The reaction RuO4 → RuO3* + O* at a full inhibitor layer of thiophene (bound by thiophene → C4H3S* + ½ H2; 3.9 per nm²), less one molecule per cell, on bare (100) face of TiN (lateral cell area 1.78 nm², under 10 Pa of gas) was studied in transition-state theory on rev-vdW-DF2//r2SCAN+rVV10 (remark: not checked against measurements; an unconfirmed saddle; other bonds change too; with estimated vibrations), where its log10 of the reverse rate constant in s⁻¹ (250 °C) equals 6.8.
The reaction C2F3O* → CF3* + CO* at a full inhibitor layer of CF3COOH (bound by CF3COOH → C2OF3* + O* + ½ H2; 3.4 per nm²) on pristine W(110) (supercell area of 1.48 nm²) was studied in transition-state theory on optB88-vdW//r2SCAN+rVV10 (remark: r2SCAN+rVV10 missed its lab check on layers' densities and losses; the products may lie far above their lowest places), where its log10 of the reverse rate constant in s⁻¹ (250 °C) equals 6.6.